Simulation summary

## clean NiAl(110), Pt atom (in a molecule with no bond to the surface; bonded to 8 C) of intact adsorbed Pt(MeCp)Me3, adsorbed at a surface density of 1.08 × 10¹⁴ per cm²
r2SCAN on r2SCAN+rVV10 geometries results
Bader charge of Pt (ground state): 0.49 e

## AlCV₂ (space group #194), Au diffusion via vacancies, substitutional on the Al site, paired with V_Al
RPBE on r2SCAN geometries results
remark: not checked against measurements
solute-vacancy binding energy (positive if they attract): 0.00 eV

## amorphous indium-zinc oxide (5:1 In:Zn), O atom (of those within 4 Å) whose 1s level changes most at an O vacancy (charge +2)
r2SCAN with a full core hole results
remark: such values missed their lab check; a learned potential made the glass; some sites aren't minima in HSE06; some sites include a lasting rearrangement of the glass
shift of the onset of the O K-edge absorption (relative to the same atom without the defect, highest of 34 sites): 0.45 eV
scatter (1σ) of the shift of the onset of the O K-edge absorption (over 34 sites): 0.38 eV
shift of the onset of the O K-edge absorption (relative to the same atom without the defect, mean over the 4 sites where it's bonded to 2 In and 1 Zn): -0.29 eV
shift of the onset of the O K-edge absorption (relative to the same atom without the defect, mean over the 7 sites where it's bonded to 3 In): -0.61 eV
shift of the onset of the O K-edge absorption (relative to the same atom without the defect, mean over the 8 sites where it's bonded to 3 In and 1 Zn): -0.11 eV
shift of the onset of the O K-edge absorption (relative to the same atom without the defect, mean over the 13 sites where it's bonded to 4 In): -0.09 eV

## reaction Co(Me-amd)2* → Co(CH3NC(CH2)NCH3)(Me-amd)* + H* on Si-terminated CoSi2(111) precovered with 6.1 I per nm², 1.49 nm² cell, Me-amd: N,N'-dimethylacetamidinate
harmonic transition-state theory on rev-vdW-DF2 results
remark: this method missed its lab check on clean surfaces' barriers; the surface itself rearranges; the search may have missed a lower arrangement of the layer; may be too fast, as any rise to the separated fragments isn't counted
log10 of the reaction probability per collision from the gas (300 °C, if the layer doesn't block it): -15.3